Computed values

B2GP-PLYP-D3(BJ)//ωB97X-D3(BJ) run on the gas-phase dissociative electron attachment e⁻ + IrCp(C2Me2)(CO) → IrCp(CO)⁻ + MeC≡CMe, C2Me2: 2-butyne (remark: not checked against measurements) finished: thermodynamic threshold energy at 0 K = 1.00 eV
B2GP-PLYP-D3(BJ)//ωB97X-D3(BJ) run on gas-phase dissociative ionization e⁻ + CrO2HEt → Cr(O)HEt⁺ (rearranged) + O + 2 e⁻ (remark: not checked against measurements; the double hybrid and the other functionals disagree; spin-contaminated) finished: thermodynamic threshold energy at 0 K = 13.61 eV
PBE0-D3(BJ)//ωB97X-D3(BJ) run on the gas-phase ion-pair formation e⁻ + CoCp(CO)(N2) → CoCp(CO)⁻ + N2⁺ + e⁻ (remark: not checked against measurements; the double hybrid and the other functionals disagree; a ground state's spin is unsure) finished: thermodynamic threshold energy at 0 K = 15.15 eV
B2GP-PLYP-D3(BJ)//ωB97X-D3(BJ) run on ionizing electron–Sc(OH)3 collision producing Sc(OH)2 + OH⁺ + 2e in the gas phase (remark: not checked against measurements) finished: thermodynamic threshold energy at 0 K = 18.38 eV
r²SCAN-D4//ωB97X-D3(BJ) run on gas-phase ion-pair formation e⁻ + Sn(NEtMe)2 → Sn(NEtMe)⁻ + NEtMe⁺ (rearranged) + e⁻ (remark: not checked against measurements) finished: thermodynamic threshold energy at 0 K = 6.94 eV
B2GP-PLYP-D3(BJ)//ωB97X-D3(BJ) run on gas-phase ion-pair formation e⁻ + Mo(iPrCp)2H2 → Mo(iPrCp)H2⁺ (rearranged) + iPrCp⁻ + e⁻ (remark: not checked against measurements) finished: thermodynamic threshold energy at 0 K = 10.05 eV
ωB97M-V//ωB97X-D3(BJ) run on the gas-phase ion-pair formation e⁻ + Co(SiH3)(CO)2 → Co(SiH3)(CO)⁻ + CO⁺ + e⁻ (remark: not checked against measurements; unsure, as CCSD(T) disagrees; a ground state's spin is unsure; spin-contaminated) finished: thermodynamic threshold energy at 0 K = 13.61 eV
r²SCAN-D4//ωB97X-D3(BJ) run on gas-phase ion-pair formation e⁻ + BCl3(thf) → BCl2(thf)⁺ + Cl⁻ + e⁻, thf: tetrahydrofuran (remark: not checked against measurements) finished: thermodynamic threshold energy at 0 K = 6.23 eV
ωB97M-V//ωB97X-D3(BJ) run on the gas-phase ion-pair formation e⁻ + SiH(NMe2)3 → SiH(NMe2)2⁺ + NMe2⁻ + e⁻ (remark: not checked against measurements) finished: thermodynamic threshold energy at 0 K = 9.06 eV
PBE0-D3(BJ)//ωB97X-D3(BJ) run on fragmentation of an isolated CHF2CH2 molecule into CHF2⁻ and CH2 upon electron attachment, parent molecule: 2,2-difluoroethyl radical (remark: not checked against measurements) finished: thermodynamic threshold energy at 0 K = 3.83 eV
ωB97M-V//ωB97X-D3(BJ) run on gas-phase dissociative ionization e⁻ + SnMeF3 → SnMeF2⁺ + F + 2 e⁻ (remark: not checked against measurements) finished: thermodynamic threshold energy at 0 K = 13.21 eV
PBE0-D3(BJ)//ωB97X-D3(BJ) run on gas-phase dissociative ionization e⁻ + GeMeI → GeI⁺ + CH3 + 2 e⁻ (remark: not checked against measurements) finished: thermodynamic threshold energy at 0 K = 9.82 eV